Calculations on AlTa (Cmmm) with DFT (PBE) yield a density of states within about 0.2 eV of the Fermi level of 0.362 states/eV per atom, a mean Fermi velocity of 5.625 10⁵ m/s, a shear modulus (Hill average) of 64.17 GPa, a Young's modulus (Hill average) of 169.4 GPa, a Poisson's ratio (Hill average) of 0.320 and a longitudinal speed of sound in a polycrystal of 4.863 km/s.